First-principles data

crystal	symmetry	method	result
GeH<sub>2</sub>I<sub>2</sub>	#12	r2SCAN+rVV10	calculated E<sub>g</sub>^dir 2.74 eV; calculated band gap with SOC 2.25 eV
nickel zinc aluminum boride Ni<sub>5</sub>Zn<sub>2</sub>AlB<sub>2</sub>	#127	r2SCAN meta-GGA	DOS at the Fermi level 0.47 per eV per atom
yttrium cobalt fluoride Y<sub>2</sub>CoF<sub>8</sub>	#12	r2SCAN+U	net magnetization 0.27 Bohr magnetons per atom
β-molybdic anhydride	#14	r2SCAN meta-GGA	energy offset between the first and second valence bands 0.00 eV
AsClSe	#156	r2SCAN+rVV10 shifted to the HSE06 gap	index of refraction at 589 nm for light polarized perpendicular to the c-axis 4.09; n (E ∥ c, λ = 589 nm) 3.34
Ga-Al compound Ga<sub>2</sub>Al<sub>5</sub>	#15	r2SCAN meta-GGA	average net Bader charge per Ga atom -0.66 e; average net Bader charge per Al atom 0.27 e
zinc tin selenide Zn<sub>2</sub>SnSe<sub>4</sub>	#111	HSE06 hybrid DFT	calculated band gap 1.34 eV
ClGaSe	#31	HSE06 hybrid DFT	calculated band gap 3.84 eV